Pb3SnTeSSe2 (space group C2/m); PBEsol; average volume per atom: 28.4 Å3/atom
orthorhombic AgNCO (space group Cmcm), at p = 2 GPa; r2SCAN+D3(BJ); theoretical Eg (direct): 2.349 eV
NiAs-type SnIr (space group P6_3/mmc); LDA (VWN); DOS near EF (about ±0.2 eV): 0.392 states/eV per atom; average band velocity magnitude at EF: 7.753 10⁵ m/s
hexagonal TaMo2TiSe8 (space group P-6m2); r2SCAN+rVV10; heat of formation: -0.88 eV per atom
monoclinic Mg2CaSrCu2Si2N6 (space group C2); PBEsol; theoretical Eg (direct): 1.625 eV
Cs4CdIn2Cl12 (space group R-3m); r2SCAN; conduction-band effective mass: 0.37 mₑ
hexagonal Zr5Ge3 (space group P6_3/mcm), under biaxial strain of +2% in the (0001) plane; MS1; theoretical band gap: 0.00 eV; vs experiment: unstrained Zr5Ge3 (P63/mcm): band gap 0 eV (metallic, no gap)
orthorhombic SnSr3Te4 (space group Pmm2), -1% strain applied along the [001] axis; PET-OMat-S (machine-learned potential); average volume per atom: 36.9 Å3/atom
monoclinic Cu3CdPd (space group C2/c); r2SCAN+rVV10; heat of formation: -0.07 eV per atom
rhombohedral Ni5Ba6O15 (space group R32), under biaxial strain of +1% in the (10-10) plane; AK13; maximum local spin moment: 1.608 μ_B
orthorhombic Ni2Sc7Te2 (space group Imm2); HSE06; DOS near EF (about ±0.4 eV): 0.589 states/eV per atom
rhombohedral Ga4CuCo2Ir (space group R-3m); MACE-MPA-0 (machine-learned potential) (remark: without LO-TO splitting); maximum zone-center phonon frequency (no LO-TO splitting): 205 cm-1